CaB2N2H10 [C2]; r2SCAN + SOC; valence-band spin splitting Δv: 0.00 meV; conduction-band spin splitting: 0.00 meV
EuGe2I6 [C2/m]; r2SCAN+rVV10; ⟨V_Bader⟩(Eu): 21.6 Å3; ⟨V_Bader⟩(Ge): 19.6 Å3; ⟨V_Bader⟩(I): 47.2 Å3
Heusler InNi₂Mg; DFT-r2SCAN; B0: 122 GPa
monoclinic DyNd₂Cs₃O₆ [#12]; DFT-HSE06 (remark: 4f levels left out); calculated E_gap: 3.96 eV